DFT results

Y3SbTe6, free-standing 2D crystal | DFT (PBEsol) (remark: doubtful) | electron affinity: 4.87 eV
Mg2ZnCl6, sheet | DFT (PBE) | electron affinity: 3.22 eV
ordered W0.5Mo0.5S2, free-standing 2D crystal | BLYP | electron affinity: 3.71 eV
titanium(III) chloride (TiCl3), free-standing 2D crystal | hybrid DFT (HSE06) | electron affinity: 4.34 eV
gallium(II) selenide (GaSe), free-standing 2D crystal | DFT (PBE) | electron affinity: 3.98 eV
SbInSe2Te, free-standing 2D crystal, biaxially strained in plane by +2% | HSE06@PBE | electron affinity: 4.94 eV
Bi2Se2Te, sheet, -2% biaxial strain in its plane | HSE06@PBE | electron affinity: 4.40 eV
MoWS3Se, free-standing 2D crystal, uniaxial strain of -0.8% in the sheet plane, transverse to the shortest primitive vector | DFT (LDA) (remark: doubtful) | electron affinity: 4.45 eV
Sb2STe2, free-standing 2D crystal | LAK (remark: doubtful) | electron affinity: 5.09 eV
indium tribromide (InBr3), free-standing 2D crystal | WC | electron affinity: 4.28 eV
copper aluminum telluride (CuAlTe2), free-standing 2D crystal | HSEsol | electron affinity: 3.12 eV
ordered AlTe0.5Se0.5, free-standing 2D crystal | DFT (PBEsol) (remark: doubtful) | electron affinity: 3.75 eV